First-principles data

## ordered In<sub>0.5</sub>Ga<sub>0.5</sub>Se<sub>0.5</sub>Te<sub>0.5</sub> in P-3m1, (0001) biaxial strain, ε = +2%
r²SCAN+rVV10 results
lowest Γ-point phonon frequency excluding acoustic modes (imaginary reported as negative): 22.91 cm⁻¹